With r2SCAN+rVV10//rev-vdW-DF2, we obtain for Ir(MeCp) adsorbed on Ir(111) precovered with 3.7 N per nm² (1.61 nm² cell) (remark: the same calculation in rev-vdW-DF2 missed its lab check on clean surfaces; the clean surface's cell may differ in width) a change in adsorption energy from the clean surface (positive if weaker) of 0.06 eV.
Calculations on CH$_2$OH on Me-amd-precovered Ru(0001) (3.1 Me-amd/nm²) (1.59 nm² cell, Me-amd: N,N'-dimethylacetamidinate) with RPBE//rev-vdW-DF2 (remark: the same calculation in rev-vdW-DF2 missed its lab check on clean surfaces; the clean surface's cell may differ in width) yield a change in adsorption energy from the clean surface (positive if weaker) of 1.01 eV.